Within HSE06@PBE, a (11$\bar{2}$0) slab of rhombohedral Cs$_2$O (cesium oxide) (space group R$\bar{3}$m) (10.7-Å-thick slab) is found to have an electron affinity χ of 1.4 eV. Experiment gives Cs2O (R-3m) an electron affinity of 0.6 eV (approximate).
Within DFT (PBEsol), $\mathrm{N_{O}}$ (next to 1 Ge) in tetragonal Hf$_2$GeSiO$_8$ (space group I$\bar{4}$) (with 12.5% nitrogen) is found to have a total spin magnetic moment of the cell of 1 Bohr magnetons and a maximum local spin moment of 0.277 Bohr magnetons.